Compound, Case, Theory, Remark, O-Hf separation at the saddle point (bond formed in the reaction) [Å], B-F separation at the saddle point (bond formed in the reaction) [Å], "Boron-oxygen distance in the transition-state geometry, for the bond that breaks [Å]", "Fluorine-hafnium distance in the transition-state geometry, for the bond that breaks [Å]", Lower bound on the imaginary frequency of the transition state [cm-1]
"F-covered monoclinic HfO2(-111), 18.3 F atoms/nm²", "ligand transfer F* + B(OCH3)3 → OCH3* + BF(OCH3)2, which hands OCH3 to a top Hf atom (originally bonded to 5 F and 3 O), 1.31 nm² cell", r2SCAN+rVV10, "the starting site has a lower form; the surface is metastable, as it has a lower form", 1.95, 1.41, 2.08, 2.31, 139